HSE06 on r²SCAN geometries gives an In atom (neighbours O at 2.05, 2.06, 2.12, 2.19 and 2.32 Å; nearest metal Ga at 3.19 Å; 4.32 Å from the defect) at an O vacancy (charge +1; the missing O was bonded to 1 In and 2 Ga; nearest metals In at 1.8 Å, Ga at 1.8 Å, Ga at 2.8 Å, Ga at 3.2 Å and Zn at 3.6 Å) in low-density amorphous InGaZnO₄ (4.75 g/cm³) (remark: a learned potential made the glass; this form is never the stable one in HSE06) a s-orbital spin population in the atom's PAW sphere of 0.003 electrons, a l = 1 projected spin population in the atom's PAW augmentation sphere of 0.002 electrons and a net spin of d character in the atom's projector augmented-wave sphere of 0.001 electrons.